Calculated properties

Ag2Al2Te3Se (space group C2), (20-1) surface, ending in Ag over Se, from the bulk band edges
functional: HSE06
electron affinity: 3.63 eV

MnVBr4 (space group P2/m)
functional: r²SCAN+U+rVV10
shortest V–Br distance: 2.65 Å
shortest Mn–Br distance: 2.69 Å

N-wollastonite (YSiO2N) (space group C2/c), (010) surface, outermost layer 4 O, subsurface Y, a half layer of Y and 2 Si, from the bulk band edges
functional: r²SCAN
ionisation energy: 5.39 eV

Sr3CuPtO6 (space group C2/c), (11-1) surface, ending in Sr over Sr and 2 O
functional: r²SCAN
Sr surface-atom displacement along the outward normal, referenced to the slab center: -0.24 Å

BaCuS3 (space group P21), (001) surface, ending in S over S and Ba
functional: r²SCAN+rVV10
directionally averaged tensile surface stress: 0.4 N/m

SrCaSe2 (space group R-3m), (10-17) surface, ending in half a plane of Ca over Se
functional: r²SCAN+rVV10
surface energy σ: 0.80 J m-2

zinc blende aluminium arsenide (space group F-43m), native As interstitial
functional: r²SCAN with HSE06 band edges
remark: further charges may be stable
unpaired electron count at charge +3: 0.00
unpaired electron count at charge +1: 0.00
unpaired electron count at charge 0: 1
unpaired electron count at charge -1: 0.00

α-strontium metasilicate, Cl-for-O substitution, Wyckoff position 8f (0.22, 0.41, 0.38)
functional: DD-RSH-CAM
(−/+) transition level above the valence band: 6.46 eV
(−/+) transition level below the conduction band: 2.48 eV